DFT results

DFT (r2SCAN) run on a-ZrO₂–Be₃Ir interface (remark: a learned potential made the glass) finished: Φm of the separated electrode = 4.032 eV, work of separation with slabs frozen at the interface geometry = 3.713 J m⁻²
DFT (r2SCAN) run on Ta3Zn on amorphous ZrO2 (remark: a learned potential made the glass) finished: Φm of the separated electrode = 4.075 eV, work of separation with slabs frozen at the interface geometry = 2.707 J m⁻²
DFT (r2SCAN) run on a-HfO₂–BaNb interface (remark: a learned potential made the glass) finished: Φm of the separated electrode = 2.404 eV, work of separation with slabs frozen at the interface geometry = 2.346 J m⁻²
DFT (r2SCAN) run on a-ZrO₂–AlPb interface (remark: a learned potential made the glass) finished: Φm of the separated electrode = 4.039 eV, work of separation with slabs frozen at the interface geometry = 1.137 J m⁻²